Computed values

SrO-terminated (001) face of tetragonal SrTiO3, bare to begin with, after each of 0.8 O per nm² is replaced by 2 Cl, removal of one surface atom as SrCl2(g), 1.21 nm² cell by rev-vdW-DF2//r²SCAN+rVV10 (remark: not checked against measurements; an upper bound) -> energy cost of removal at the easiest site found, with any ligands abstracted from the surface 5.63 eV
amorphous oxide of Ga and Zn in the atomic ratio 5:1, Ga atom (bonded to 4 O; 2.73 Å from the defect) at interstitial H (charge +1; as a hydroxyl; nearest metals Ga at 2.3 Å, Zn at 2.3 Å, Ga at 2.7 Å, Ga at 3.0 Å and Ga at 3.6 Å) by DFT-r2SCAN (remark: such values missed their lab check; a learned potential made the glass) -> ⁷¹Ga C_Q 10.6 MHz, EFG asymmetry parameter η 0.44
cubic OsAl intermetallic (space group Pm-3m), freestanding 0.57-nm-diameter nanowire oriented along the [111] direction, 10 atoms per repeat, as Al5Os5 by RPBE on rescaled r²SCAN geometries (remark: partly reconstructed from the ideal cut; functionals differ widely on its moments) -> N(EF) 0.648 states/(eV atom)
hydroxylated α-Al2O3(0001) surface with 15.3 bridging OH groups per nm², surface O atom (bonded to 2 Al, and to Co of the adsorbate; accepting an H bond from O; 0.1 Å below the adsorbate-free surface's top heavy atom) beside the adsorbed product of the step O-H* + CoCp(CO)2 → O-Co(CO)2* + CpH, coverage 0.73 per nm² by r²SCAN on r²SCAN+rVV10 geometries (remark: the product may have lower forms) -> ground-state Bader charge of O -1.40 e, O Bader charge (core-hole state, incl. hole charge) -0.85 e